We ran MACE-MPA-0 (machine-learned potential) on barium at the lanthanum position (next to 1 Bi, 3 Sb and 2 Te) in La<sub>6</sub>BiSb<sub>3</sub>Te<sub>2</sub> (P-1, No. 2) (substituted fraction x = 1/18) and found that its substitution energy E<sub>sub</sub> is 0.4 eV. When gold at the silicon position in NiSi (Pmmn, No. 59) (substituted fraction x = 1/16) is calculated with r2SCAN meta-GGA, the substitution energy E<sub>sub</sub> is 1.3 eV. We ran HSE06 hybrid DFT on indium at the magnesium position (14-fold site) in Mg<sub>2</sub>Au<sub>4</sub>AgZn (P4/mmm, No. 123) (substituted fraction x = 1/8) and found that its substitution energy E<sub>sub</sub> is 0.7 eV. We ran DFT-LDA on tungsten at the titanium position in LaTiAlGe<sub>2</sub> (I-4m2, No. 119) (substituted fraction x = 1/5) (remark: doubtful: it includes the strain energy of another functional's geometry) and found that its substitution energy E<sub>sub</sub> is 1.8 eV. When tantalum at the yttrium position (next to 3 N) in Y<sub>8</sub>CN<sub>3</sub> (R-3m, No. 166) (substituted fraction x = 1/32) is calculated with GGA-PBEsol, the substitution energy E<sub>sub</sub> is 1.4 eV. When tin at the bismuth position in La<sub>2</sub>AsBi (R-3m, No. 166) (substituted fraction x = 1/7) is calculated with r²SCAN+SOC (remark: doubtful: it includes the strain energy of another functional's geometry), the substitution energy E<sub>sub</sub> is 1.2 eV. We ran PET-OMat-S (machine-learned potential) on cobalt at the gallium position in MAX-phase Ti<sub>2</sub>GaN (substituted fraction x = 1/8) and found that its substitution energy E<sub>sub</sub> is 1.3 eV. We ran r²SCAN+SOC on phosphorus at the copper position in rhombohedral LaCuO<sub>3</sub> (substituted fraction x = 1/8) (remark: doubtful: it includes the strain energy of another functional's geometry) and found that its substitution energy E<sub>sub</sub> is -5.8 eV. When copper at the cadmium position in CdZn<sub>4</sub>O<sub>5</sub> (I-4m2, No. 119) (substituted fraction x = 1/5) is calculated with r2SCAN meta-GGA (remark: doubtful: the run may have ended in a false, metastable or unconverged electronic or spin state), the substitution energy E<sub>sub</sub> is 1.6 eV. We ran SCAN+rVV10 on Ag substituting for Te (next to 3 As) in Ge2As2Te5 (P-3m1) (1 in 20) and found that its substitution energy E<sub>sub</sub> is 1.1 eV. We ran rMS-RPBEl on cadmium at the indium position (12-fold site) in HfCoIn<sub>5</sub> (P4/mmm, No. 123) (substituted fraction x = 1/20) (remark: doubtful: it includes the strain energy of another functional's geometry) and found that its substitution energy E<sub>sub</sub> is -0.2 eV. We ran GGA-PBEsol on Fe substituting for Ni in CoNi2Sn4 (R-3m) (1 in 8) and found that its substitution energy E<sub>sub</sub> is 0.8 eV. When hydrogen at the oxygen position (next to 2 Cu) in Ba<sub>2</sub>CuO<sub>3</sub> (Immm, No. 71) (substituted fraction x = 1/15) is calculated with vdW-DF (remark: doubtful: it includes the strain energy of another functional's geometry), the substitution energy E<sub>sub</sub> is 2.7 eV. When nickel at the rhodium position in HfZrMoRh (F-43m, No. 216) (substituted fraction x = 1/8) is calculated with r2SCAN meta-GGA, the substitution energy E<sub>sub</sub> is 1.1 eV. We ran r2SCAN meta-GGA on tantalum at the zirconium position (14-fold site) in Zr<sub>3</sub>Pt<sub>5</sub> (P4/mmm, No. 123) (substituted fraction x = 1/12) (remark: doubtful) and found that its substitution energy E<sub>sub</sub> is 1.0 eV. When sulfur-site arsenic (next to 1 Mo and 2 Re) in orthorhombic NbMo2ReS8 (Pmm2) (on 1 of 16 sublattice sites) is calculated with rVV10, the substitution energy E<sub>sub</sub> is 0.4 eV. When tantalum at the niobium position in a sheet of NbSn<sub>3</sub>S<sub>8</sub> (substituted fraction x = 1/4) is calculated with r2SCAN meta-GGA, the substitution energy E<sub>sub</sub> is -0.2 eV. We ran PET-OMat-S (machine-learned potential) on platinum at the cobalt position in TiCoNiAl (F-43m, No. 216) (substituted fraction x = 1/8) and found that its substitution energy E<sub>sub</sub> is -0.8 eV. When nickel at the cobalt position in Mn<sub>2</sub>Fe<sub>5</sub>Co (I4/mmm, No. 139) (substituted fraction x = 1/4) is calculated with r2SCAN meta-GGA, the substitution energy E<sub>sub</sub> is 0.1 eV. When As substituting for P (3-fold site) in BaP3 (C2/m) (1 in 24) is calculated with GGA-PBEsol, the substitution energy E<sub>sub</sub> is 0.3 eV. When tin-site rhodium in tetragonal Cu2HgSnTe4 (I-42m) (on 1 of 4 sublattice sites) is calculated with MS0 (remark: doubtful: it includes the strain energy of another functional's geometry), the substitution energy E<sub>sub</sub> is 0.6 eV. When Sb substituting for Ge in GeClBr (Pmn21) (1 in 8) is calculated with PET-OMat-S (machine-learned potential) (remark: doubtful: it includes the strain energy of another functional's geometry), the substitution energy E<sub>sub</sub> is 1.4 eV. When scandium at the vanadium position in CaV<sub>2</sub>O<sub>5</sub> (Pmmn, No. 59) (substituted fraction x = 1/8) is calculated with r2SCAN meta-GGA, the substitution energy E<sub>sub</sub> is -1.6 eV. We ran PET-OMat-S+D3(BJ) (machine-learned potential) on aluminum at the silicon position in SrSi<sub>2</sub> (P4<sub>3</sub>32, No. 212) (substituted fraction x = 1/16) and found that its substitution energy E<sub>sub</sub> is 0.2 eV. We ran SevenNet-0 (machine-learned potential) on potassium at the lanthanum position (site 3 of 3) in BaLa<sub>5</sub>Sb<sub>6</sub> (C2/m, No. 12) (substituted fraction x = 1/15) and found that its substitution energy E<sub>sub</sub> is 2.5 eV. We ran SCAN+rVV10 on indium at the vanadium position (site 2 of 2) in TaV<sub>2</sub>SnS<sub>8</sub> (P2/m, No. 10) (substituted fraction x = 1/4) (remark: doubtful: it includes the strain energy of another functional's geometry) and found that its substitution energy E<sub>sub</sub> is 2.0 eV. When lithium at the magnesium position (next to 6 Mg and 8 Zn) in Mg<sub>5</sub>PtZn<sub>4</sub> (P4/mmm, No. 123) (substituted fraction x = 1/20) is calculated with r2SCAN meta-GGA, the substitution energy E<sub>sub</sub> is -0.2 eV. We ran r²SCAN+rVV10 on Mn substituting for As (6-fold site) in As2Se3 (C2/m) (1 in 12) and found that its substitution energy E<sub>sub</sub> is -1.5 eV. We ran r2SCAN meta-GGA on Pt substituting for Cu in Pd5CuIn2 (Pbam) (1 in 4) and found that its substitution energy E<sub>sub</sub> is 0.1 eV. When tungsten at the tin position in SnPtSe<sub>4</sub> (P-3m1, No. 164) (substituted fraction x = 1/4) is calculated with PET-OMAD-S (machine-learned potential) (remark: doubtful: it includes the strain energy of another functional's geometry), the substitution energy E<sub>sub</sub> is 0.3 eV. We ran PET-OMat-S (machine-learned potential) on silicon at the indium position in Hf<sub>4</sub>In<sub>2</sub>BN (P-3m1, No. 164) (substituted fraction x = 1/8) and found that its substitution energy E<sub>sub</sub> is 0.1 eV. We ran MACE-MPA-0 (machine-learned potential) on palladium at the aluminum position in chalcopyrite CuAlSe<sub>2</sub> (substituted fraction x = 1/10) and found that its substitution energy E<sub>sub</sub> is 2.3 eV.